First-principles data

DD-PBE0 on HSE06 geometries gives a C_O-Ti_Hf pair in baddeleyite-type hafnium dioxide (charge -1, spin 1/2, on the O site with 4 Hf at a mean 2.20 Å, about C1 symmetry, nucleus: O with 3 Hf at 2.09 to 2.22 Å and 1 Ti at 2.36 Å, 2.64 Å from the atom with the most spin) (remark: this charge is never the stable one) a ¹⁷O A_iso of -14.7 MHz, an electron–nuclear dipolar coupling constant T for ¹⁷O (A∥ = A_iso + 2T) of -3.97 MHz, a nuclear quadrupole coupling constant of ¹⁷O of -1.09 MHz and a spin density integrated over the atom's Voronoi cell of 0.026 electrons.